compound, system, functional, remark, "FS energy referenced to the separated reactants, neutral dangling bond and gas-phase NH3 [eV]"
threefold-coordinated Si atom bonded to two Ge and one O close to the interface between a HfO2/SiO2 bilayer and Si0.75Ge0.25(001) epitaxially strained to Si, "0.4 Å into the Si0.75Ge0.25 from interface 4, the lower (001) face of Si0.75Ge0.25 against SiO2, total charge 0, reaction: Si• + NH3 → Si-NH2 + H", hybrid DFT (HSE06), "one path at one site in one model; the bonds that change differ from those named; the end was held apart, and is no minimum; the released atom ends up bonded, not free; not checked against measurements", 0.29